Calculated properties

formula & space group & case & theory & remark & result & experimental value \\
\hline
Sc2Se3 & P21/m & (010) surface, 5.7 Å film & LDA & - & electron affinity χ 4.6 eV & - \\
In$_{5}$Ir$_{2}$ & #15 & (001) face, slab thickness = 11.4 Å & r2SCAN+SOC & - & work function φ 4.1 eV & - \\
AuTlSe & #12 & - & optPBE-vdW & - & electronic DOS in a window of about ±0.4 eV centered on the Fermi energy 0.107 states/eV per atom & - \\
Al$_{5}$Mn & #189 & (10$\bar{1}$0) face, slab thickness = 4.0 Å & PBEsol & - & net magnetization 0.3 μB/atom & - \\
Ga$_{2}$Mo$_{2}$Ti & #127 & (100) face, slab thickness = 10.0 Å & HSE06 & - & electronic DOS in a window of about ±0.2 eV centered on the Fermi energy 0.518 states/eV per atom & - \\
Al$_{3}$Hf$_{12}$Mg & #123 & neutral interstitial H atom, cell size N$_{atoms}$ = 32 & PBEsol & - & electronic DOS in a window of about ±0.4 eV centered on the Fermi energy 0.748 states/eV per atom & - \\
Sb$_{4}$SeTe$_{5}$ & #10 & atomically thin sheet, 1L & r2SCAN+D3(BJ) & - & average nearest-neighbor distance 2.992 Å; vertical distance between the top and bottom atoms 7.385 Å; lattice parameter a 4.219 Å; b lattice parameter 7.304 Å & - \\
Ca4N2ClI & R-3m & neutral I vacancy, 32-atom cell & r2SCAN & - & total magnetic moment per cell 0.987 μ_B; maximum local spin moment 0.022 μ_B & - \\
MgNi & P63/mmc & (10-10) surface, 8.6 Å film & PBEsol & - & work function φ 3.9 eV & - \\
Zn$_{2}$Ag$_{2}$Sr & #129 & (100) face, slab thickness = 8.9 Å & optB88-vdW & doubtful: it includes the strain energy of another functional's geometry & surface energy 0.8 J/m² & - \\
BiRu2AlO6 & R3 & In substituting for Al, 1 in 4 & MACE-MPA-0 (machine-learned potential) & - & substitutional energy 3.5 eV & - \\
YAu2 & I4/mmm & (001) surface, 4.5 Å film & LDA & doubtful: it includes the strain energy of another functional's geometry & surface energy 1.5 J/m² & - \\
Sn$_{2}$PdMg$_{2}$ & - & slab model of the (101) surface, thickness ≈ 9 Å, indices referred to the ordered cell, Cd substituted for the outermost Mg & HSE06 & - & electronic DOS in a window of about ±0.2 eV centered on the Fermi energy 0.174 states/eV per atom & - \\
Ca2AuGa & Amm2 & - & HSE06 & - & calculated E$_{g}$ 0.0 eV & - \\
Si$_{2}$CSn & #42 & - & PBEsol & - & polycrystalline shear modulus in the Voigt-Reuss-Hill approximation 52.14 GPa; polycrystalline Young's modulus (Hill) 133.2 GPa; Poisson's ratio (Voigt–Reuss–Hill average) 0.277; longitudinal sound velocity v$_{l}$ (polycrystalline) 6.357 km/s; shear sound speed (polycrystalline) 3.528 km/s; Debye characteristic temperature from elastic data 442.2 K & - \\
SrCu & Pnma & neutral Sr vacancy (site 2 of 2), 32-atom cell & r2SCAN+SOC & - & electronic DOS in a window of about ±0.4 eV centered on the Fermi energy 0.535 states/eV per atom & - \\
CoRb$_{2}$Se$_{2}$ & #72 & - & r2SCAN & not the ground state & maximum local spin moment 2.457 μ_B & - \\
Nb2CSe2 & P-3m1 & - & r2SCAN+D3(BJ) & - & electronic DOS in a window of about ±0.4 eV centered on the Fermi energy 0.226 states/eV per atom & - \\
CaKBr$_{3}$ & #148 & (0001) face, slab thickness = 14.3 Å & PBEsol & - & surface energy 0.1 J/m² & - \\
SnLi$_{2}$F$_{6}$ & #150 & - & r2SCAN & - & m$_{e}$* 0.77 m0 & - \\
CuAg$_{3}$La$_{4}$ & #123 & (110) face, slab thickness = 10.5 Å & PET-OMAD-S (machine-learned potential) & - & surface energy 0.7 J/m² & - \\
Li3PSO3 & Cm & - & r2SCAN & - & directionally averaged hole effective mass (harmonic mean) 2.144 m0 & - \\
Co$_{9}$V$_{2}$Ti & #123 & Mo atom occupying a vanadium lattice site, 1 of 8 replaced & PBEsol & - & substitutional energy 0.5 eV & - \\
RhW & #51 & (100) face, slab thickness = 13.2 Å & LDA & - & calculated E$_{g}$ 0.0 eV & bulk RhW (phase not stated): band gap 0 eV (a metal, no gap) \\
Ga$_{4}$NAs$_{2}$Sb & #121 & O atom occupying a N lattice site, 1 of 4 replaced & SevenNet-l3i5 (machine-learned potential) & - & substitutional energy -2.0 eV & - \\
Pd$_{2}$MgCaSi$_{2}$ & #164 & - & r2SCAN+D3(BJ)+SOC & - & electronic DOS in a window of about ±0.4 eV centered on the Fermi energy 0.384 states/eV per atom & - \\
PdSrGe$_{3}$ & #107 & Au atom occupying a Pd lattice site, 1 of 5 replaced & optB86b-vdW & - & electronic DOS in a window of about ±0.4 eV centered on the Fermi energy 0.324 states/eV per atom & - \\
TaWReS6 & Cm & - & HSE12s+SOC & - & m$_{e}$* 0.69 m0 & - \\
CdPb$_{2}$SeTe$_{2}$ & #12 & (110) face, slab thickness = 12.5 Å & PBEsol & - & electron affinity χ 4.0 eV & - \\
Sn$_{2}$PdZr$_{6}$ & #157 & neutral Sn interstitial, 27-atom simulation cell, with respect to the elemental phases & SevenNet-l3i5 (machine-learned potential) & - & E$_{form}$ 1.6 eV & - \\
InNb$_{2}$ & #139 & neutral In vacancy, cell size N$_{atoms}$ = 27 & r2SCAN+SOC & - & electronic DOS in a window of about ±0.4 eV centered on the Fermi energy 0.805 states/eV per atom & - \\
AlAu$_{2}$Pd$_{2}$ & #139 & In atom occupying an Al lattice site, 1 of 5 replaced & LDA & - & electronic DOS in a window of about ±0.4 eV centered on the Fermi energy 0.317 states/eV per atom & - \\